Compound  Space group  Functional  Result  lab value
Cr2Ni3B6  Amm2, No. 38  r2SCAN  magnetization M 0.00 μB/atom  -
Mg3FeO4  R-3m, No. 166  r2SCAN+U  average volume per atom 9.5 Å^3/atom  -
HfSiO4  I4_1/amd, No. 141  PBE  D_calc 6.77 g cm⁻³; E_hull (compound itself excluded from the hull) -15 meV atom⁻¹; energy of cohesion 7.05 eV/atom  density = 6.976 g/cm³ (hafnon, zircon type, from X-ray cell)
La2LuCl9  Cmcm, No. 63  HSE06  theoretical E_g (direct) 5.28 eV; D_calc 3.72 g cm⁻³; E_hull (compound itself excluded from the hull) 55 meV atom⁻¹  -